Simulation summary

[LAK on r²SCAN geometries] amorphous In-Ga-Zn oxide (In:Ga:Zn = 2:2:1), In atom (bonded to 6 O; 2.60 Å from the defect) at interstitial H (charge +1; as a hydroxyl; nearest metals In at 2.6 Å, Ga at 2.6 Å, In at 2.7 Å, Ga at 2.7 Å and Ga at 3.0 Å) (remark: such values missed their lab check, which had only other elements; a learned potential made the glass): quadrupole coupling C_Q of ¹¹⁵In = 333 MHz
[LAK on r²SCAN geometries] non-crystalline In-Ga oxide of metal composition In:Ga = 1:2, In atom (bonded to 6 O; 2.65 Å from the defect) at interstitial H (charge -1; as a hydroxyl; nearest metals In at 2.4 Å, In at 2.7 Å, In at 2.7 Å, In at 2.8 Å and In at 3.0 Å) (remark: such values missed their lab check, which had only other elements; a learned potential made the glass; it may ionize in a larger cell; metals trap two of the electrons, and in HSE06 such forms are almost never as stable as charge +1; includes a lasting rearrangement of the glass): quadrupole coupling C_Q of ¹¹⁵In = -185 MHz
[r2SCAN] amorphous form of InGaZnO4, In atom (bonded to 5 O; to 6 O without the defect; 3.03 Å from the defect) at an O vacancy holding one H (charge -1; as H on metal; the missing O was bonded to 3 In and 1 Zn; nearest metals Zn at 1.5 Å, Zn at 1.7 Å, Zn at 1.8 Å, Zn at 2.4 Å and Zn at 3.2 Å) (remark: such values missed their lab check, which had only other elements; a learned potential made the glass; metals trap two of the electrons, and in HSE06 such forms are almost never as stable as charge +1; includes a lasting rearrangement of the glass): quadrupole coupling C_Q of ¹¹⁵In = -252 MHz, field-gradient asymmetry η = 0.82
[r2SCAN] amorphous multicomponent oxide with In, Ga and Zn cations in a mole ratio of 1:1:2, In atom (bonded to 5 O; 3.24 Å from the defect) at interstitial H (charge -1; as H on metal; nearest metals Ga at 1.6 Å, Zn at 2.1 Å, Zn at 3.0 Å, In at 3.2 Å and Zn at 3.3 Å) (remark: such values missed their lab check, which had only other elements; a learned potential made the glass; usually not the lowest form at this charge; includes a lasting rearrangement of the glass): quadrupole coupling C_Q of ¹¹⁵In = -214 MHz, field-gradient asymmetry η = 0.70